When K2SeBr6 [Fm-3m] (at 2 GPa) is calculated with MACE-MPA-0 (machine-learned potential), the lowest optical phonon frequency at Γ (imaginary shown as negative) is -31.68 1/cm. We ran DFT-PBEsol on rutile-type SiO2 (at 5 GPa) and found that its lowest optical phonon frequency at Γ (imaginary shown as negative) is 210.3 1/cm. When MoP [P-6m2] ((0001) biaxial strain, ε = -2.4%) is calculated with DFT (LDA), the lowest optical phonon frequency at Γ (imaginary shown as negative) is 429.5 1/cm. When 2H-AlN ((0001) biaxial strain, ε = -1%) is calculated with DFT-PBE, the lowest optical phonon frequency at Γ (imaginary shown as negative) is 233.4 1/cm. When WTeCrMoS12 [P4] is calculated with PET-OMAD-S (machine-learned potential), the lowest optical phonon frequency at Γ (imaginary shown as negative) is -52.75 1/cm. We ran PET-MAD-S 1.6 (machine-learned potential) on GaBPSb [P3m1] (-0.8% biaxial strain in the (10-10) plane) and found that its lowest optical phonon frequency at Γ (imaginary shown as negative) is 83.87 1/cm. We ran DFT (LDA) on InGaAl2N4 [I-4] (+2.4% uniaxial strain along [100]) and found that its lowest optical phonon frequency at Γ (imaginary shown as negative) is 179.8 1/cm, its mean clamped-ion dielectric constant is 5.545 and its isotropically averaged refractive index n(λ → ∞) is 2.355. We ran MACE-MPA-0 (machine-learned potential) on ZrHfMg2O6 [P4/mmm] and found that its lowest optical phonon frequency at Γ (imaginary shown as negative) is -235.0 1/cm. When YbC6 [P6_3/mmc] ((0001) biaxial strain, ε = -0.75%) is calculated with DFT-PBEsol, the lowest optical phonon frequency at Γ (imaginary shown as negative) is 59.44 1/cm. When 2H-GaSb (-2.4% [11-20] uniaxial strain) is calculated with DFT-r2SCAN, the lowest optical phonon frequency at Γ (imaginary shown as negative) is 43.50 1/cm. We ran DFT-r2SCAN on CrZrN2 [P4/mmm] (in the unit cell of ZrTiN2) and found that its lowest optical phonon frequency at Γ (imaginary shown as negative) is 182.7 1/cm. When zinc-blende InP ((001) biaxial strain, ε = -2%) is calculated with rev-vdW-DF2, the lowest optical phonon frequency at Γ (imaginary shown as negative) is 293.7 1/cm. We ran MACE-MPA-0 (machine-learned potential) on SnZrMg2O6 [Fm-3m] and found that its lowest optical phonon frequency at Γ (imaginary shown as negative) is -295.4 1/cm. We ran DFT-PBE on AlGa2ScN4 [P3m1] (at 8 GPa) and found that its lowest optical phonon frequency at Γ (imaginary shown as negative) is 90.65 1/cm and its mean clamped-ion dielectric constant is 5.822. When 4H-Ge [P63/mmc] (+3% biaxial strain in the (10-10) plane) is calculated with DFT (LDA), the lowest optical phonon frequency at Γ (imaginary shown as negative) is 50.40 1/cm. When BiIn7Au4 [Amm2] is calculated with RPBE, the lowest optical phonon frequency at Γ (imaginary shown as negative) is 26.85 1/cm.